| Compound | Space group | Theory | Result |
|---|---|---|---|
| PtNi8Co4 | C2/m | r2SCAN meta-GGA | elastic constant (C44) 145 GPa; elastic constant (C55) 84.4 GPa; elastic constant (C66) 150 GPa; elastic constant (C15) 29.7 GPa; elastic constant (C25) -7.1 GPa; elastic constant (C35) -36.5 GPa |
| Rb2ZnSnTe4 | I-42m | r2SCAN+rVV10 shifted to the HSE06 gap | computed onset above band gap 0.81 eV; onset of direct absorption at 10 per μm 2.43 eV; direct absorption at 589 nm 0.082 per μm; efficiency of an ideal solar cell 0.5 μm thick by direct absorption 10.6 % |
| Zn2Ag9Mg | P4/mmm | r2SCAN meta-GGA | plasma frequency 8.14 eV; rms Fermi velocity 12.6 ×10⁵ m/s; resistivity times mean free path 9.69 ×10⁻¹⁶ Ω m²; lowest plasma frequency 8.07 eV; highest plasma frequency 8.28 eV; resistivity times mean free path along best axis 9.57 ×10⁻¹⁶ Ω m² |
| Cu2Co3La | P6/mmm | r2SCAN meta-GGA | states at the Fermi level 0.35 per eV per atom |
| MgAg6F12 | R-3 | r2SCAN meta-GGA | mean Bader basin volume (Ag) 16.8 Å³; mean Bader basin volume (Mg) 4.5 Å³; mean Bader basin volume (F) 13.5 Å³ |
| Al3AgSr | Cmcm | r2SCAN meta-GGA | wavelength (dip in reflectance) 440 nm; reflectance (dip in reflectance) 50 % |
| AlGa2Cu6 | C2/m | r2SCAN meta-GGA | permittivity at 633 nm (ε1) -13; permittivity at 633 nm (ε2) 17 |
| Co3PdSb8 | P2/m | r2SCAN meta-GGA | elastic constant (C11) 155 GPa; elastic constant (C12) 111 GPa; elastic constant (C13) 57.9 GPa; elastic constant (C22) 122 GPa; elastic constant (C23) 45.5 GPa; elastic constant (C33) 238 GPa |